According to spin-polarised G0W0 from HSE06, cubic NiO (start: HSE06) has a height of the lowest empty d state above the conduction band bottom from one-shot GW on top of HSE06 of 0.55 eV.
According to spin-polarised G0W0 from HSE06, monoclinic Co3F8 [C2/m] (start: HSE06) has a height of the lowest empty d state above the conduction band bottom from one-shot GW on top of HSE06 of 0.00 eV.
According to spin-polarised G0W0 from HSE06, monoclinic NiCr2S4 [C2/m] (start: HSE06) has a height of the lowest empty d state above the conduction band bottom from one-shot GW on top of HSE06 of 0.00 eV.
According to spin-polarised G0W0 from HSE06, tetragonal FeO [I-4m2] (start: HSE06) has a height of the lowest empty d state above the conduction band bottom from one-shot GW on top of HSE06 of 2.00 eV.
According to spin-polarised G0W0 from HSE06, Na3Ni3PtO8 [C2/m] (start: HSE06) has a height of the lowest empty d state above the conduction band bottom from one-shot GW on top of HSE06 of 0.00 eV.
According to spin-polarised G0W0 from HSE06, rhombohedral GaCrF6 [R-3] has a height of the lowest empty d state above the conduction band bottom from one-shot GW on top of HSE06 of 0.00 eV.
According to spin-polarised G0W0 from HSE06, rhombohedral AgCoF3 [R-3c] (start: HSE06) has a height of the lowest empty d state above the conduction band bottom from one-shot GW on top of HSE06 of 3.01 eV.
At the spin-polarised G0W0 from HSE06 level, tetragonal KNiF2 [P4/mmm] (start: HSE06) shows a height of the lowest empty d state above the conduction band bottom from one-shot GW on top of HSE06 of 0.00 eV.